Computed values

formula, space group, case, theory, remark, highest Γ-point phonon frequency [cm^-1]
hexagonal Cd2Nb, P6/mmm, -, MACE-MPA-0 (machine-learned potential), without LO-TO splitting, 164
orthorhombic Be4SO3, Amm2, +2% isotropic strain within the (001) plane, r²SCAN+D3(BJ), without LO-TO splitting, 905
monoclinic Sn3InLu2O6, C2/m, -, PBEsol, without LO-TO splitting, 549
ZnTi2N MAX phase, -, -, HSE06, without LO-TO splitting, 627
orthorhombic MoCr3W2, Amm2, -, PBEsol, without LO-TO splitting, 318
tetragonal SnAu4Sb, P4mm, -, r²SCAN, doubtful: it relaxed to a cell whose proportions differ from the given one's by over 8%; without LO-TO splitting, 156
cubic CaRbCl3, Pm-3m, -, PBEsol, without LO-TO splitting, 279
tetragonal AlAu2Zn, P4/mmm, -, HSE06, without LO-TO splitting, 215
trigonal Al2B, P-3m1, -, r²SCAN, without LO-TO splitting, 1068
rhombohedral Cd7S2Se3Te2, R3m, -, Stillinger-Weber (force field), without LO-TO splitting, 352
orthorhombic AlInPSb, P2221, fixed InAlAsSb cell, HSE06, without LO-TO splitting, 348
rhombohedral Ga4InPAs4, R3m, +1.5% isotropic strain within the (0001) plane, PBEsol, without LO-TO splitting, 348